With PBEsol, we obtain for the band of the Hf-N stretch of N bonded to two C and Hf (mixed with the rock of CH3 bonded to C; rock of CH3 bonded to N; the higher in wavenumber of 2 such; 2 modes per cell) at the reacting site after the step N-H* + Hf(NEtMe)4 → N-Hf(NEtMe)3* + HNEtMe on α-cristobalite SiO2(101) with a surface NH2 density of 4.9 nm⁻² (cell area 1.6 nm²) (remark: not checked against measurements; one of several forms of this termination; the product may have lower forms) an infrared intensity (per cell, field normal to the surface) of 6.3 km/mol. With r²SCAN+rVV10, we obtain for the band of the antisymmetric C-H stretch of CH2 bonded to C and N (the higher in wavenumber of 2 such; 2 modes per cell) at the reacting site after the step Hf(NEtMe)4 → Hf(NEtMe)3* + NEtMe* on adsorbate-free Ge(100) with tilted dimers in a p(2×2) arrangement (cell area 1.3 nm²) (remark: not checked against measurements; the product may have lower forms) an infrared intensity (per cell, field normal to the surface) of 3.4 km/mol. Calculations on the band of the antisymmetric C-H stretch of CH3 bonded to O (2 modes per cell) at the reacting site before the step OMe* → O* + CH3* (earlier: OMe is adsorbed alone) on pristine Ru(0001) slab (cell area 1.0 nm²) with r²SCAN+rVV10 (remark: not checked against measurements) yield an infrared intensity (per cell, field normal to the surface) of 0.0 km/mol. With PBEsol, we obtain for the band of the rock of SiH3 bonded to Ge (2 modes per cell) at the reacting site after the step SiH4(g) → SiH3* + H* (at the two atoms of one dimer (bare Si and bare Ge)) on otherwise H-covered Si(001)-2×1 (2.4 nm² cell) (remark: not checked against measurements; the product may have lower forms) an infrared intensity (per cell, field normal to the surface) of 0.6 km/mol.